First-principles data

cristobalite-like GeSe₂ in I4̄2d, no. 122, K(Ge) by DD-RSH-CAM (remark: this charge state isn't settled) → d_NN(K–Se) at q = +3 3.13 Å, K dopant offset from the lattice site at q = +3 2.29 Å, d_NN(K–Se) at q = +2 3.09 Å, K dopant offset from the lattice site at q = +2 2.29 Å, d_NN(K–Se) at q = +1 3.09 Å, K dopant offset from the lattice site at q = +1 2.57 Å
Mg_i in amorphous La₂Si₂O₇, total cell charge 0, mean over cells of the lowest-energy site by r2SCAN (remark: this method missed its lab check; a learned potential made the glass) → d_NN of Mg 2.00 Å
the reaction SiCl4* → SiCl3* + Cl* on Ni-terminated δ-Ni2Si(100) (axes b < a < c) precovered with 5.7 CO per nm², 1.05 nm² cell by r2SCAN+rVV10//rev-vdW-DF2 (remark: the same calculation in rev-vdW-DF2 missed its lab check on clean surfaces' barriers; the layer rearranges into a higher form than its reference, and a lower one may exist; it binds differently on the clean surface; the clean surface's value is doubtful) → change in apparent activation energy relative to the clean surface, both measured from the gas phase 0.77 eV
Ga-site vacancy close to the interface of Si₃N₄ on the polar Al₀.₂₅Ga₀.₇₅N faces, depth 5.8 Å into Al₀.₂₅Ga₀.₇₅N from interface 1 (metal-face Al₀.₂₅Ga₀.₇₅N(0001)/Si₃N₄ interface), bonded to 4 N by HSE06 (remark: one site in one model; the defect moves or rebonds away from this site) → net spin polarization N↑ − N↓ in charge state +3 0.00 Bohr magnetons, minimum N–N distance across the vacancy (q = +3) 1.26 Å
amorphous 1:3:6 indium-gallium-zinc oxide, O atom (bonded to 1 In, 1 Ga and 1 Zn; 2.84 Å from the defect) at an O vacancy with one H 2.9 Å away (charge -1; as H on metal; the missing O was bonded to 1 Ga and 2 Zn; the metals nearest to the vacant site are Ga at 1.5 Å, Zn at 1.7 Å, Zn at 1.8 Å, Zn at 2.7 Å and Ga at 3.3 Å) by HSE06 on r2SCAN geometries (remark: such values missed their lab check; a learned potential made the glass; metals trap two of the electrons, and in HSE06 such forms are almost never as stable as charge +1) → ¹⁷O C_Q 4.80 MHz
non-crystalline In₂O₃, In atom (bonded to 6 O at 2.14 to 2.45 Å), defect-free quenched configuration #5 by r2SCAN with semicore states (remark: such values missed their lab check, which had only other elements; a learned potential made the glass) → ¹¹⁵In NQCC (C_Q) 275 MHz
gaseous Rh(MeCp)(C2H4), name: (ethylene)(methylcyclopentadienyl)rhodium by binary-encounter-Bethe (BEB) theory on G0W0 levels//ωB97X-D3(BJ) (remark: not checked against measurements) → Maxwellian electron-impact ionization rate coefficient at T_e = 2 eV 2e-15 m³/s, Maxwellian electron-impact ionization rate coefficient at T_e = 3 eV 1.1e-14 m³/s, Maxwellian electron-impact ionization rate coefficient at T_e = 5 eV 5.4e-14 m³/s, Maxwellian electron-impact ionization rate coefficient at T_e = 10 eV 2.3e-13 m³/s
amorphous 3:1:1 indium-gallium-zinc oxide, In atom (bonded to 5 O; 3.06 Å from the defect) at interstitial H (charge -1; as H on metal; nearest metals Zn at 1.6 Å, Ga at 1.8 Å, In at 3.1 Å, In at 3.3 Å and In at 3.3 Å) by HSE06 on r2SCAN geometries (remark: such values missed their lab check, which had only other elements; a learned potential made the glass; usually not the lowest form at this charge) → ¹¹⁵In NQCC (C_Q) 244 MHz